DFT results

| Compound | Case | Method | Remark | Result |
|---|---|---|---|---|
| wurtzite AlN with B on 8.33% of the cation sites | (0001) film at +2% biaxial strain, one quasi-random Al44B4N48 cell, uniform polarization reversal through the layered hexagonal structure | DFT-PBEsol | - | spontaneous polarization (half the charge switched along c) 128.0 μC/cm² |
| wurtzite GaN containing 16.7 at.% gadolinium relative to total cations | (0001) film with ε_xx = ε_yy = -3% in the film plane, one Ga40Gd8N48 SQS supercell, all dipoles reversed together via the layered hexagonal structure | DFT (LDA) | - | spontaneous polarization (half the charge switched along c) 137.2 μC/cm² |
| wurtzite AlN containing 50 at.% scandium relative to total cations | (0001) film with ε_xx = ε_yy = 0% in the film plane, one Al24Sc24N48 SQS supercell, all dipoles reversed together via the layered hexagonal structure | DFT-r2SCAN | - | spontaneous polarization (half the charge switched along c) 86.4 μC/cm² |
| wurtzite Al0.75Sc0.25N containing 2.08 at.% boron relative to total cations | zero stress, single Al35Sc12BN48 SQS, homogeneous polarization switching via the nonpolar h-BN-like phase | DFT-r2SCAN | - | spontaneous polarization (half the charge switched along c) 117.0 μC/cm² |
| wurtzite Al0.67Sc0.33N containing 16.7 at.% gallium relative to total cations | (0001) film with ε_xx = ε_yy = +1% in the film plane, one Al24Sc16Ga8N48 SQS supercell, all dipoles reversed together via the layered hexagonal structure | DFT-r2SCAN | - | spontaneous polarization (half the charge switched along c) 106.9 μC/cm² |
| oxygen-doped wurtzite Al0.67Sc0.33N (6.25% of the anion sites) with 2.08% compensating cation vacancies | zero stress, single Al31Sc16N45O3 SQS, homogeneous polarization switching via the nonpolar h-BN-like phase | r²SCAN+rVV10 | - | spontaneous polarization (half the charge switched along c) 106.4 μC/cm²; mean travel of the anions relative to the cations 1.041 Å; effective charge of an anion over its travel -2.94 e |
| wurtzite Al0.75Sc0.25N containing 8.33 at.% boron relative to total cations | (0001) film with ε_xx = ε_yy = 0% in the film plane, one Al32Sc12B4N48 SQS supercell, all dipoles reversed together via the layered hexagonal structure | DFT (LDA) | - | spontaneous polarization (half the charge switched along c) 122.1 μC/cm² |
| wurtzite GaN with B on 25% of the cation sites | stress-free, one quasi-random Ga36B12N48 cell, uniform polarization reversal through the layered hexagonal structure | r²SCAN+rVV10 | - | spontaneous polarization (half the charge switched along c) 144.7 μC/cm²; mean travel of the anions relative to the cations 1.197 Å; effective charge of an anion over its travel -2.96 e |
| wurtzite AlN containing 16.7 at.% gallium relative to total cations | zero stress, single Al40Ga8N48 SQS, homogeneous polarization switching via the nonpolar h-BN-like phase | DFT-r2SCAN | - | spontaneous polarization (half the charge switched along c) 135.1 μC/cm² |
| wurtzite ZnO | (0001) film at +2% biaxial strain, uniform polarization reversal through the layered hexagonal structure | DFT-r2SCAN | - | spontaneous polarization (half the charge switched along c) 76.2 μC/cm² |
| wurtzite GaN with Sc on 50% of the cation sites | (0001) film at +3% biaxial strain, one quasi-random Ga24Sc24N48 cell, uniform polarization reversal through the layered hexagonal structure | r²SCAN+rVV10 | - | spontaneous polarization (half the charge switched along c) 71.3 μC/cm²; mean travel of the anions relative to the cations 0.679 Å; effective charge of an anion over its travel -3.32 e |
| wurtzite ZnO with Mg on 8.33% of the cation sites | stress-free, one quasi-random Zn44Mg4O48 cell, uniform polarization reversal through the layered hexagonal structure | DFT (LDA) | - | spontaneous polarization (half the charge switched along c) 87.6 μC/cm² |
| wurtzite Al0.75Sc0.25N containing 8.33 at.% gallium relative to total cations | (0001) film with ε_xx = ε_yy = +1% in the film plane, one Al32Sc12Ga4N48 SQS supercell, all dipoles reversed together via the layered hexagonal structure | r²SCAN+rVV10 | - | spontaneous polarization (half the charge switched along c) 112.1 μC/cm²; mean travel of the anions relative to the cations 1.052 Å; effective charge of an anion over its travel -3.04 e |
| wurtzite Ga0.75Sc0.25N containing 12.5 at.% gadolinium relative to total cations | zero stress, single Ga30Sc12Gd6N48 SQS, homogeneous polarization switching via the nonpolar h-BN-like phase | DFT-PBEsol | - | spontaneous polarization (half the charge switched along c) 107.8 μC/cm² |
| wurtzite ZnO containing 33.3 at.% magnesium relative to total cations | (0001) film with ε_xx = ε_yy = -1% in the film plane, one Zn32Mg16O48 SQS supercell, all dipoles reversed together via the layered hexagonal structure | DFT (LDA) | - | spontaneous polarization (half the charge switched along c) 89.4 μC/cm² |
| wurtzite ZnO containing 41.7 at.% magnesium relative to total cations | zero stress, single Zn28Mg20O48 SQS, homogeneous polarization switching via the nonpolar h-BN-like phase | DFT-r2SCAN | - | spontaneous polarization (half the charge switched along c) 81.3 μC/cm² |
| wurtzite AlN containing 66.7 at.% gallium relative to total cations | zero stress, single Ga32Al16N48 SQS, homogeneous polarization switching via the nonpolar h-BN-like phase | r²SCAN+rVV10 | - | spontaneous polarization (half the charge switched along c) 135.2 μC/cm²; mean travel of the anions relative to the cations 1.250 Å; effective charge of an anion over its travel -2.97 e |
| wurtzite AlN with Sc on 41.7% of the cation sites | (0001) film at +2% biaxial strain, one quasi-random Al28Sc20N48 cell, uniform polarization reversal through the layered hexagonal structure | DFT (LDA) | - | spontaneous polarization (half the charge switched along c) 66.6 μC/cm² |
| wurtzite GaN containing 50 at.% gadolinium relative to total cations | zero stress, single Ga24Gd24N48 SQS, homogeneous polarization switching via the nonpolar h-BN-like phase | DFT-PBEsol | - | spontaneous polarization (half the charge switched along c) 87.5 μC/cm² |
| polar orthorhombic (Pca21) ZrO2 with uncompensated vacancies on 3.12% of the O sites | stress-free, Zr32O62 cell, uniform polarization reversal with the polar and spacer layers swapping roles | r²SCAN+rVV10 | not checked against measurements; an electronic state is unsure | spontaneous polarization (half the charge switched along c) 54.9 μC/cm² |
| wurtzite Al0.83Sc0.17N containing 16.7 at.% gallium relative to total cations | zero stress, single Al32Sc8Ga8N48 SQS, homogeneous polarization switching via the nonpolar h-BN-like phase | DFT (LDA) | - | spontaneous polarization (half the charge switched along c) 126.1 μC/cm² |
| wurtzite Al0.75Sc0.25N containing 8.33 at.% yttrium relative to total cations | (0001) film with ε_xx = ε_yy = 0% in the film plane, one Al32Sc12Y4N48 SQS supercell, all dipoles reversed together via the layered hexagonal structure | r²SCAN+rVV10 | - | spontaneous polarization (half the charge switched along c) 108.8 μC/cm²; mean travel of the anions relative to the cations 1.061 Å; effective charge of an anion over its travel -3.01 e |
| wurtzite GaN containing 8.33 at.% boron relative to total cations | (0001) film with ε_xx = ε_yy = +1% in the film plane, one Ga44B4N48 SQS supercell, all dipoles reversed together via the layered hexagonal structure | DFT-PBEsol | - | spontaneous polarization (half the charge switched along c) 134.2 μC/cm² |
| wurtzite ZnO containing 75 at.% magnesium relative to total cations | zero stress, single Mg36Zn12O48 SQS, homogeneous polarization switching via the nonpolar h-BN-like phase | r²SCAN+rVV10 | - | spontaneous polarization (half the charge switched along c) 77.0 μC/cm²; mean travel of the anions relative to the cations 1.121 Å; effective charge of an anion over its travel -2.01 e |
| wurtzite Ga0.75Sc0.25N with Y on 8.33% of the cation sites | stress-free, one quasi-random Ga32Sc12Y4N48 cell, uniform polarization reversal through the layered hexagonal structure | DFT (LDA) | - | spontaneous polarization (half the charge switched along c) 114.7 μC/cm² |
| wurtzite GaN containing 41.7 at.% scandium relative to total cations | (0001) film with ε_xx = ε_yy = +2% in the film plane, one Ga28Sc20N48 SQS supercell, all dipoles reversed together via the layered hexagonal structure | DFT-r2SCAN | - | spontaneous polarization (half the charge switched along c) 99.5 μC/cm² |
| wurtzite AlN with Sc on 16.7% of the cation sites | stress-free, one quasi-random Al40Sc8N48 cell, uniform polarization reversal through the layered hexagonal structure | DFT (LDA) | - | spontaneous polarization (half the charge switched along c) 123.8 μC/cm² |
| wurtzite AlN with Gd on 16.7% of the cation sites | (0001) film at +2% biaxial strain, one quasi-random Al40Gd8N48 cell, uniform polarization reversal through the layered hexagonal structure | DFT-PBEsol | - | spontaneous polarization (half the charge switched along c) 109.7 μC/cm² |
| wurtzite AlN containing 33.3 at.% scandium relative to total cations | (0001) film with ε_xx = ε_yy = -1% in the film plane, one Al32Sc16N48 SQS supercell, all dipoles reversed together via the layered hexagonal structure | DFT (LDA) | - | spontaneous polarization (half the charge switched along c) 116.3 μC/cm² |
| wurtzite GaN containing 8.33 at.% yttrium relative to total cations | (0001) film with ε_xx = ε_yy = 0% in the film plane, one Ga44Y4N48 SQS supercell, all dipoles reversed together via the layered hexagonal structure | DFT (LDA) | - | spontaneous polarization (half the charge switched along c) 129.5 μC/cm² |
| wurtzite ZnO containing 66.7 at.% magnesium relative to total cations | (0001) film with ε_xx = ε_yy = +1% in the film plane, one Mg32Zn16O48 SQS supercell, all dipoles reversed together via the layered hexagonal structure | DFT (LDA) | - | spontaneous polarization (half the charge switched along c) 74.4 μC/cm² |
| wurtzite Al0.67Sc0.33N containing 25 at.% gallium relative to total cations | zero stress, single Al20Sc16Ga12N48 SQS, homogeneous polarization switching via the nonpolar h-BN-like phase | DFT-PBEsol | - | spontaneous polarization (half the charge switched along c) 113.3 μC/cm² |